Calculated properties

compound, case, method, remark, migration energy of the F–vacancy pair on Cu sites along [-101] [eV], migration energy of the F–vacancy pair on Cu sites along [1-21] [eV], migration activation energy Em of the F interstitial along [-101] [eV], migration activation energy Em of the F interstitial along [1-21] [eV]
F diffusion along the coincidence interface of Cu(111) with bcc Ta(110), "14:10 interface supercell, azimuthal rotation 10.2°, misfit strain of 3.1% and -2.7% taken up by Ta", DFT (r2SCAN), this method missed its lab check; an idealized interface, 1.57, 1.57, 1.33, 1.33